Simulation summary

| Formula | Case | Functional | Density of states within about 0.2 eV of the Fermi level [states/eV per atom] |
|---|---|---|---|
| GaPd2Sb | thin (100)-oriented layer, ~7 Å thick, indexed on the ordered crystal's axes, outermost Sb replaced by Bi | r2SCAN+SOC | 0.406 |